First-principles data

| compound | space group | system | theory | remark | result | measured |
|---|---|---|---|---|---|---|
| Li₄SO | P4/mmm | - | PBE | - | highest phonon frequency at q = 0 for the cell used in the calculation 643.6 cm-1 | - |
| Mg₅ZnS₆ | Cmmm | neutral missing magnesium atom (site 3 of 3), 24-atom cell | PBEsol | - | mean radial displacement of the defect's first coordination shell (positive outward) 0.073 Å; maximum displacement of a host atom from its unrelaxed position 0.261 Å | - |
| ordered PdSe₁.₂₅S₀.₇₅ | R3 | - | PBEsol | doubtful: it includes the strain energy of another functional's geometry | heat of formation -0.27 eV atom⁻¹ | - |
| MnCo4Ni3 | P-4m2 | - | PBEsol | - | a 3.506 Å; lattice parameter c 6.904 Å | - |
| MgCo₆Si₅Ge | P6̄m2 | - | RPBE | doubtful: it includes the strain energy of another functional's geometry | heat of formation -0.35 eV atom⁻¹ | - |
| In₃Al₂P₂As₃ (112̄0) | R3m | 8.3 Å film | HSE06 | - | theoretical band gap 1.97 eV | - |
| Tl₃SbS₃ | R3m | - | HSE06@PBE | - | theoretical largest spacing between adjacent energy levels near the Fermi level 2.060 eV; theoretical HOMO-LUMO gap 2.060 eV | band gap 1.48 eV (direct) |
| CrOCl | - | atomically thin sheet | r²SCAN+rVV10 | - | average in-plane Young's modulus of the sheet 146.3 N/m; highest spin magnetic moment among all atomic sites 2.436 μ_B | - |
| Sr₂CaF₆ | P3̄m1 | - | HSE06 | - | theoretical largest spacing between adjacent energy levels near the Fermi level 9.334 eV; theoretical HOMO-LUMO gap 9.334 eV | - |
| AgNiIn (100) | I4mm | 6.3 Å film | LDA | - | E_surf 1.50 J/m^2 | - |
| MnP-type NiSi (001) | Pnma | 11.0 Å film | PBEsol | - | E_surf 2.13 J/m^2 | - |
| Ni₃RuSi₈ | Pm3̄m | neutral missing nickel atom, 24-atom cell | PBEsol | - | mean radial displacement of the defect's first coordination shell (positive outward) -0.017 Å; maximum displacement of a host atom from its unrelaxed position 0.292 Å | - |
| H₂FeO₂ | - | iron-site manganese in a sheet, 1 in 7 | PBEsol | doubtful: two programs disagree under PBEsol | conduction band minimum below the vacuum level 1.57 eV | - |
| ordered Mg₂Si₀.₅Ge₀.₅ (112̄0) | R3̄m | 6.7 Å film | PBEsol | - | ⟨dNN⟩ 2.713 Å; slab thickness between the outermost nuclei 4.765 Å; minimum nearest-neighbour distance 2.677 Å | - |
| hexagonal InGaO₃ (101̄0) | - | 8.6 Å film | PBEsol | - | conduction band minimum below the vacuum level 4.98 eV | - |
| VTaC2 | P4/mmm | neutral C vacancy (next to 4 Ta and 2 V), 32-atom cell | PBEsol | - | mean radial displacement of the defect's first coordination shell (positive outward) 0.093 Å; maximum displacement of a host atom from its unrelaxed position 0.134 Å | - |
| PdNiGeSi (100) | Pmn2₁ | 10.1 Å film | PBE | - | average DOS within approximately ±0.2 eV of the Fermi level 0.393 states/eV per atom | - |
| AlBN₂ (112̄0) | P3m1 | 7.1 Å film | r2SCAN | - | ⟨dNN⟩ 1.589 Å; slab thickness between the outermost nuclei 5.971 Å; minimum nearest-neighbour distance 1.433 Å | - |
| Nb₃VN₄ (112̄0) | P6̄m2 | 7.3 Å film | PBEsol | - | ⟨dNN⟩ 2.046 Å; slab thickness between the outermost nuclei 5.892 Å; minimum nearest-neighbour distance 1.891 Å | - |
| NbMoSe₄ | P6̄m2 | selenium-site chlorine (next to 3 Nb), 1 in 16 | rev-vdW-DF2 | - | a 3.370 Å; lattice parameter c 12.78 Å; avg. dopant–NN distance (3 neighbors) 2.568 Å; ΔV_atom/V_atom 0.024 % | - |
| In₂Ga₂Sb₃P | R3m | - | SevenNet-l3i5 (machine-learned potential) | - | elastic Debye temperature θD 198.7 K | - |
| wurtzite ZnO | P63mc | N substituting for O, 1 in 18 | LDA | - | a 3.180 Å; lattice parameter c 5.170 Å; avg. dopant–NN distance (4 neighbors) 1.902 Å; ΔV_atom/V_atom -0.080 % | - |
| Cd₃Zn₃S₅Se | P3m1 | - | PBEsol | - | theoretical largest spacing between adjacent energy levels near the Fermi level 1.142 eV; theoretical HOMO-LUMO gap 1.142 eV | - |
| Ba₂S₃ (110) | I4₁md | 4.2 Å film | HSE06 | - | theoretical band gap 2.77 eV | - |
| rock-salt InN (001) | Fm3̄m | 7.1 Å film | PBE | - | E_surf 0.74 J/m^2 | - |
| Zr₂CSi | Pmc2₁ | - | MACE-MPA-0 (machine-learned potential) | - | heat of formation -0.41 eV atom⁻¹ | - |
| Na₂TaNbO₆ | R3 | - | PBE | - | isotropic shear modulus μ (Hill approximation) 38.58 GPa; polycrystalline Young's modulus (Hill) 99.51 GPa; stiffness matrix element C11 199.6 GPa; stiffness matrix element C12 95.64 GPa; stiffness matrix element C13 26.85 GPa; stiffness matrix element C33 93.38 GPa | - |
| Al5InAs5P | Cm | - | HSE06 | doubtful: it includes the strain energy of another functional's geometry | mixing enthalpy with respect to Cm Al₅InP₆ and Cm Al₅InAs₆ 0.208 meV per atom | - |
| Co₃CuAg₂Sn₂ | Pmm2 | - | PBEsol | - | average DOS within approximately ±0.4 eV of the Fermi level 0.960 states/eV per atom; spin polarization ratio near the Fermi energy -52.50 %; highest spin magnetic moment among all atomic sites 1.180 μ_B | - |
| Co3Ni3Sb2 | P4mm | - | PBEsol | doubtful: the average over energy may be far from the value at the Fermi level itself, and can even change the other way | spin polarization ratio near the Fermi energy -14.16 % | - |
| NaLiO4 | P2/m | - | PBEsol | - | average DOS within approximately ±0.2 eV of the Fermi level 0.902 states/eV per atom; isotropic shear modulus μ (Hill approximation) 14.22 GPa; polycrystalline Young's modulus (Hill) 38.70 GPa | - |
| CdZn4S4Se | R3m | (11-20) surface, 3.9 Å film | PBEsol | - | ⟨dNN⟩ 2.277 Å; slab thickness between the outermost nuclei 2.591 Å; minimum nearest-neighbour distance 2.237 Å | - |